Computed values

| crystal | space group | system | theory | remark | result |
|---|---|---|---|---|---|
| Ia$\bar{3}$ Tm$_2$O$_3$(110)/I$\bar{4}$2d CaGeN$_2$(100) interface | - | - | r2SCAN+rVV10 with HSE06 band edges | 4f levels left out | valence band offset (film relative to the substrate) -1.48 eV; conduction band offset (film relative to the substrate) 0.158 eV |
| a-ZrO$_2$ with a TaY overlayer | - | - | r2SCAN with HSE06 band edges | a learned potential made the glass; doubtful | φ$_{Bp}$ 4.39 eV |
| 1L-GeSe supported on TiC(100) | - | - | r2SCAN+rVV10 | the sheet didn't stay whole | unrelaxed work of adhesion 0.847 J/m^2; interface distance d 2.85 Å; contact work function 4.64 eV; ΔE$_{vac}$ on adding the sheet 0.362 eV |
| Fm$\bar{3}$m YSe(100)/P6$_3$/mmc InGaO$_3$(11$\bar{2}$0) stack | - | - | r2SCAN+rVV10 | - | shortest nearest-neighbor distance across the interface 2.21 Å; interface dipole -0.844 eV |
| Nb$_2$Mo | I4/mmm, #139 | (116) face | r²SCAN | - | specific surface energy 2.83 J/m^2 |
| Pmmn Cu$_3$Sn(001) on top of F$\bar{4}$3m GaAs(100) | - | - | r2SCAN+rVV10 with HSE06 band edges | this method failed a lab check: a barrier's change between two metals on one substrate | φ$_{Bn}$ 0.759 eV; φ$_{Bp}$ 0.547 eV |
| InOBr/GaGeTe bilayer | - | - | r2SCAN+rVV10 with HSE06 band edges | this method failed a lab check: barrier for holes | valence band offset (bottom layer relative to the top layer) 2.58 eV |
| a-ZrO$_2$ with a Bi$_3$Ir overlayer | - | - | r²SCAN | a learned potential made the glass | separated-electrode WF 3.98 eV; unrelaxed W$_{sep}$ 0.158 J/m^2 |
| C2/m CoGe(100)/Fm$\bar{3}$m NiSi$_2$(111) stack | - | - | r2SCAN+rVV10 | - | work of separation per unit area 2.50 J/m^2; shortest nearest-neighbor distance across the interface 2.21 Å; Φ(film) − Φ(substrate) 0.110 eV |
| P42/mnm TiO2(110) on Fd-3m Si(111) | - | - | r2SCAN+rVV10 | - | shortest nearest-neighbor distance across the interface 1.70 Å |
| I4/mcm CsN3(110) on Fd-3m Si(111), fit 2 | - | - | r2SCAN+rVV10 with HSE06 band edges | - | valence band offset (film relative to the substrate) -0.127 eV; conduction band offset (film relative to the substrate) 4.16 eV |
| R$\bar{3}$m Bi$_2$Te$_3$(0001)/P$\bar{3}$m1 BaMg$_2$As$_2$(0001) interface | - | - | r2SCAN+rVV10 with HSE06 band edges | - | valence band offset (film relative to the substrate) -0.759 eV; conduction band offset (film relative to the substrate) -2.07 eV |